Simulation summary

Formula; System; Theory; Remark; ¹⁷O C_Q [MHz]; Quadrupolar asymmetry parameter ηQ
underdense amorphous InGaZnO4 of density 4.75 g/cm³; O atom (bonded to 2 In and 1 Ga at 1.81 to 2.10 Å), defect-free, quenched sample 6; r2SCAN; "such values missed their lab check; a learned potential made the glass"; 4.39; 0.82